DFT results

Experiment gives AlAs (F-43m) a thermal conductivity of 91 W/(m K) (zincblende, 298 K). Within PET-OMat-S+D3(BJ) (machine-learned potential), aluminum arsenide is found to have a mean lattice thermal conductivity at 300 K of 74.26 W/(m K) and a mean lattice thermal conductivity at 300 K with a single isotope of each element of 74.26 W/(m K). Within DFT-r2SCAN, MgS [P42/mnm] is found to have a mean lattice thermal conductivity at 300 K of 20.14 W/(m K), a lattice thermal conductivity across the c axis at 300 K of 17.80 W/(m K), a lattice thermal conductivity along the c axis at 300 K of 24.84 W/(m K) and a mean lattice thermal conductivity at 300 K with a single isotope of each element of 20.86 W/(m K). Within PET-MAD-S 1.6 (machine-learned potential), NiAs-type magnesium selenide is found to have a mean lattice thermal conductivity at 300 K of 5.469 W/(m K), a lattice thermal conductivity across the c axis at 300 K of 4.851 W/(m K), a lattice thermal conductivity along the c axis at 300 K of 6.706 W/(m K) and a mean lattice thermal conductivity at 300 K with a single isotope of each element of 5.659 W/(m K). As measured, C (diamond, Fd-3m) has a thermal conductivity of 2100 W/(m K) (298 K, CVD-grown). As measured, unstrained C (diamond, Fd-3m) has a thermal conductivity of 2000 W/(m K) (293 K) and a thermal conductivity of 2000 W/(m K). Within PET-OMat-S (machine-learned potential), diamond (carbon) (uniaxially strained by +2.4% along [111]) is found to have a mean lattice thermal conductivity at 300 K of 1973 W/(m K), a lattice thermal conductivity across the c axis at 300 K of 2010 W/(m K), a lattice thermal conductivity along the c axis at 300 K of 1897 W/(m K) and a mean lattice thermal conductivity at 300 K with a single isotope of each element of 2779 W/(m K). Within DFT-r2SCAN, Al6BAs7 [No. 160] (remark: doubtful: two programs disagree under PBEsol) is found to have a mean lattice thermal conductivity at 300 K of 24.22 W/(m K), a lattice thermal conductivity along the c axis at 300 K of 21.18 W/(m K) and a mean lattice thermal conductivity at 300 K with a single isotope of each element of 24.24 W/(m K). InAlPSb [No. 160] ((0001) plane strained biaxially by -1.2%) was studied in PET-MAD-S 1.6 (machine-learned potential), where its mean lattice thermal conductivity at 300 K equals 13.08 W/(m K), its lattice thermal conductivity across the c axis at 300 K equals 14.46 W/(m K), its lattice thermal conductivity along the c axis at 300 K equals 10.32 W/(m K) and its mean lattice thermal conductivity at 300 K with a single isotope of each element equals 13.12 W/(m K). Within PET-OMat-S (machine-learned potential), magnesium telluride [No. 160] is found to have a mean lattice thermal conductivity at 300 K of 10.42 W/(m K), a lattice thermal conductivity across the c axis at 300 K of 10.47 W/(m K), a lattice thermal conductivity along the c axis at 300 K of 10.31 W/(m K) and a mean lattice thermal conductivity at 300 K with a single isotope of each element of 10.79 W/(m K). In the lab, unstrained Ga0.5Al0.5As (alloy, F-43m) shows a thermal conductivity of 11 W/(m K) (alloy). ordered Ga0.5Al0.5As [No. 156] ((0001) plane strained biaxially by +0.5%) was studied in PET-MAD-S 1.6 (machine-learned potential), where its mean lattice thermal conductivity at 300 K equals 41.43 W/(m K), its lattice thermal conductivity across the c axis at 300 K equals 44.43 W/(m K), its lattice thermal conductivity along the c axis at 300 K equals 35.44 W/(m K) and its mean lattice thermal conductivity at 300 K with a single isotope of each element equals 42.29 W/(m K). Mg2ZnO3 [No. 71] (+2.4% [010]/[100] shear strain) was studied in DFT-r2SCAN, where its mean lattice thermal conductivity at 300 K equals 17.96 W/(m K) and its mean lattice thermal conductivity at 300 K with a single isotope of each element equals 18.45 W/(m K). LiMgAs [No. 216] was studied in DFT-PBEsol, where its mean lattice thermal conductivity at 300 K equals 9.847 W/(m K) and its mean lattice thermal conductivity at 300 K with a single isotope of each element equals 10.04 W/(m K). Mg3SSe2 [Immm] was studied in PET-OMat-S (machine-learned potential), where its mean lattice thermal conductivity at 300 K equals 5.005 W/(m K) and its mean lattice thermal conductivity at 300 K with a single isotope of each element equals 5.080 W/(m K). Within DFT-r2SCAN, Mg2CdZnO4 [No. 115] (pressurized to 6 GPa) is found to have a mean lattice thermal conductivity at 300 K of 20.87 W/(m K), a lattice thermal conductivity across the c axis at 300 K of 27.11 W/(m K), a lattice thermal conductivity along the c axis at 300 K of 8.374 W/(m K) and a mean lattice thermal conductivity at 300 K with a single isotope of each element of 22.12 W/(m K). Within DFT-r2SCAN, ordered Sc0.8Ga0.2N [No. 166] (remark: doubtful) is found to have a mean lattice thermal conductivity at 300 K of 10.07 W/(m K), a lattice thermal conductivity along the c axis at 300 K of 5.598 W/(m K) and a mean lattice thermal conductivity at 300 K with a single isotope of each element of 10.10 W/(m K). Within PET-OMat-S (machine-learned potential), ordered Ga0.2Al0.8N [No. 160] (pressurized to 2 GPa) is found to have a mean lattice thermal conductivity at 300 K of 128.6 W/(m K), a lattice thermal conductivity across the c axis at 300 K of 162.6 W/(m K) and a mean lattice thermal conductivity at 300 K with a single isotope of each element of 133.2 W/(m K). Within DFT-r2SCAN, BeZnS2 [No. 115] (uniaxially strained by +1.5% along [001]) is found to have a mean lattice thermal conductivity at 300 K of 26.65 W/(m K), a lattice thermal conductivity across the c axis at 300 K of 29.92 W/(m K), a lattice thermal conductivity along the c axis at 300 K of 20.12 W/(m K) and a mean lattice thermal conductivity at 300 K with a single isotope of each element of 29.16 W/(m K). NaMgHgSb [No. 216] was studied in DFT-r2SCAN, where its mean lattice thermal conductivity at 300 K equals 0.645 W/(m K) and its mean lattice thermal conductivity at 300 K with a single isotope of each element equals 0.647 W/(m K).